Calculated properties

heterobilayer with MoS2 on top of polar CuInP2S6, 2×2 on 1×1 supercell, polar layer strained to match, polarization pointing away from MoS2, which sits on the Cu-free side / r2SCAN+rVV10 (remark: not checked against measurements) / valence band maximum of MoS2 relative to that of the polar layer: 0.581 eV / top of the MoS2 valence band referred to the vacuum level under the polar layer: -5.586 eV / energy of the MoS2 conduction band minimum minus that of the polar layer: 0.675 eV / EC of MoS2 relative to E_vac on the polar-layer side of the stack: -3.854 eV
SiO2/Si(110) system, interface (2) / HISS (remark: one small model of the interface; the same calculation in HSE06 missed its lab check) / VBO, Si relative to a-SiO2, Ev(Si) − Ev(a-SiO2): 4.10 eV / ΔEC = EC(a-SiO2) − EC(Si): 3.04 eV
heterobilayer with HfSe2 on top of polar CuInP2Se6, √3×√3 on 1×1, 30° twist, polar layer lattice-matched by strain, its polarization P directed toward HfSe2, contact at its Cu-side surface / r2SCAN+rVV10 (remark: not checked against measurements) / valence band maximum of HfSe2 relative to that of the polar layer: -0.137 eV / top of the HfSe2 valence band referred to the vacuum level under the polar layer: -6.221 eV / energy of the HfSe2 conduction band minimum minus that of the polar layer: -0.553 eV / EC of HfSe2 relative to E_vac on the polar-layer side of the stack: -5.277 eV
Si2N2O/Si(001) system, interface (2) / HISS (remark: one small model of the interface; the same calculation in HSE06 missed its lab check) / VBO, Si relative to a-Si2N2O, Ev(Si) − Ev(a-Si2N2O): 2.08 eV / ΔEC = EC(a-Si2N2O) − EC(Si): 2.40 eV